PBEsol on rescaled r2SCAN geometries gives B bound to the Si vacancy in Ti5Si3 (P63/mcm) (B coordinated by 9 Ti) (remark: not checked against measurements) an interstitial B–vacancy binding energy without zero-point correction (positive = attractive) of 1.71 eV and an Eb(B–vacancy) for interstitial B (positive = bound, incl. r²SCAN ZPE) of 1.74 eV.